crystal  symmetry  functional  result
HfCo4B4  P42/n  r2SCAN  mean Bader charge (Hf) 1.95 e; mean Bader charge (Co) -0.09 e; mean Bader charge (B) -0.40 e
La7CoBr12 (lanthanum cobalt bromide)  R-3, #148  r²SCAN+rVV10  mean Bader charge (La) 1.57 e; mean Bader charge (Co) -2.13 e; mean Bader charge (Br) -0.74 e
Zr9Mo4P  P63/mmc  r2SCAN  mean Bader charge (Zr) 0.83 e; mean Bader charge (Mo) -1.34 e; mean Bader charge (P) -2.11 e
Dy12C6I17  C2/c, #15  r²SCAN+rVV10  mean Bader charge (Dy) 1.71 e; mean Bader charge (C) -1.46 e; mean Bader charge (I) -0.69 e
Sn3B3O7F  Pna21, #33  r2SCAN  mean Bader charge (Sn) 1.46 e; mean Bader charge (B) 2.43 e; mean Bader charge (O) -1.55 e; mean Bader charge (F) -0.79 e
Sr4Al5Si6  Cmc21  r2SCAN  mean Bader charge (Sr) 1.34 e; mean Bader charge (Al) 1.41 e; mean Bader charge (Si) -2.07 e
Mg-Zr-Ir compound Mg2Zr2Ir3  R-3m, #166  r2SCAN  mean Bader charge (Mg) 1.54 e; mean Bader charge (Zr) 1.70 e; mean Bader charge (Ir) -2.16 e
EuCl2F  C2/c  r2SCAN  mean Bader charge (Eu) 2.13 e; mean Bader charge (Cl) -0.68 e; mean Bader charge (F) -0.77 e
La2GeBi  Cmcm, #63  r²SCAN+rVV10  mean Bader charge (La) 1.43 e; mean Bader charge (Ge) -1.29 e; mean Bader charge (Bi) -1.56 e
Ra2LaMoO6  C2/m  r²SCAN+U  mean Bader charge (Ra) 1.62 e; mean Bader charge (La) 2.07 e; mean Bader charge (Mo) 2.66 e; mean Bader charge (O) -1.33 e
Sr-Au-Zn-Al compound Sr2Au3ZnAl4  P-4m2, #115  r2SCAN  mean Bader charge (Sr) 1.39 e; mean Bader charge (Au) -2.52 e; mean Bader charge (Zn) -0.67 e; mean Bader charge (Al) 1.36 e
Ni2AsTe2  P63/mmc, #194  r²SCAN+rVV10  mean Bader charge (Ni) 0.07 e; mean Bader charge (As) -0.10 e; mean Bader charge (Te) -0.02 e
MnCrBr6 (manganese chromium bromide)  C2/m, #12  r²SCAN+U+rVV10  mean Bader charge (Mn) 1.39 e; mean Bader charge (Cr) 1.48 e; mean Bader charge (Br) -0.48 e
RaHf(PO4)2  C2/m  r2SCAN  mean Bader charge (Ra) 1.75 e; mean Bader charge (Hf) 2.84 e; mean Bader charge (P) 3.90 e; mean Bader charge (O) -1.55 e
Sr2Ga2O5 (strontium gallium oxide)  Pbca, #61  r2SCAN  mean Bader charge (Sr) 1.61 e; mean Bader charge (Ga) 1.88 e; mean Bader charge (O) -1.40 e
LiInP2O7  P21  r2SCAN  mean Bader charge (Li) 0.92 e; mean Bader charge (In) 2.13 e; mean Bader charge (P) 3.89 e; mean Bader charge (O) -1.55 e
Ca2AgAuP2 (calcium silver gold phosphide)  P-6m2, #187  r2SCAN  mean Bader charge (Ca) 1.47 e; mean Bader charge (Ag) -0.24 e; mean Bader charge (Au) -0.66 e; mean Bader charge (P) -1.02 e
Zr3Au4Ge4  Pm  r2SCAN  mean Bader charge (Zr) 1.60 e; mean Bader charge (Au) -0.82 e; mean Bader charge (Ge) -0.37 e
VIrSi (vanadium iridium silicide)  Pnma, #62  r2SCAN  mean Bader charge (V) 1.21 e; mean Bader charge (Ir) -2.14 e; mean Bader charge (Si) 0.93 e
V-Al-Sn compound V12AlSn3  Pmmm, #47  r2SCAN  mean Bader charge (V) 0.35 e; mean Bader charge (Al) -0.37 e; mean Bader charge (Sn) -1.28 e
BiCuSnSe3 (bismuth copper tin selenide)  P21/m, #11  r²SCAN+rVV10  mean Bader charge (Bi) 1.13 e; mean Bader charge (Cu) 0.32 e; mean Bader charge (Sn) 0.96 e; mean Bader charge (Se) -0.80 e
Fe-Pd-Ga compound FePdGa2  P4/mmm, #123  r2SCAN  mean Bader charge (Fe) -0.07 e; mean Bader charge (Pd) -0.54 e; mean Bader charge (Ga) 0.31 e
SrAc2Se4 (strontium actinium selenide)  I-42d, #122  r²SCAN+rVV10  mean Bader charge (Sr) 1.51 e; mean Bader charge (Ac) 1.99 e; mean Bader charge (Se) -1.37 e
Y-Ag-Zn compound Y5AgZn4  P4/mmm, #123  r2SCAN  mean Bader charge (Y) 1.50 e; mean Bader charge (Ag) -1.58 e; mean Bader charge (Zn) -1.49 e
Ca3P2F  C2/c, #15  r2SCAN  mean Bader charge (Ca) 1.47 e; mean Bader charge (P) -1.76 e; mean Bader charge (F) -0.88 e
Ba4In2Te2Se5  P4/mbm, #127  r²SCAN+rVV10  mean Bader charge (Ba) 1.45 e; mean Bader charge (In) 0.97 e; mean Bader charge (Te) -0.82 e; mean Bader charge (Se) -1.22 e
Mn2Ru(CN)6  P-31m  r2SCAN  mean Bader charge (Mn) 1.58 e; mean Bader charge (Ru) 1.11 e; mean Bader charge (C) 0.88 e; mean Bader charge (N) -1.59 e
NaSrBiBr6 (sodium strontium bismuth bromide)  P-31c, #163  r²SCAN+rVV10  mean Bader charge (Na) 0.89 e; mean Bader charge (Sr) 1.59 e; mean Bader charge (Bi) 1.54 e; mean Bader charge (Br) -0.67 e
Fe-Ni compound Fe3Ni7  C2/m, #12  r2SCAN  mean Bader charge (Fe) 0.47 e; mean Bader charge (Ni) -0.20 e
2H Cu3Al martensite  -  r2SCAN  mean Bader charge (Cu) -0.55 e; mean Bader charge (Al) 1.64 e
Zr-Ir-In compound Zr12IrIn3  P4/mmm, #123  r2SCAN  mean Bader charge (Zr) 0.59 e; mean Bader charge (Ir) -2.71 e; mean Bader charge (In) -1.48 e
VWP4 (vanadium tungsten phosphide)  Cm, #8  r2SCAN  mean Bader charge (V) 1.23 e; mean Bader charge (W) 1.06 e; mean Bader charge (P) -0.57 e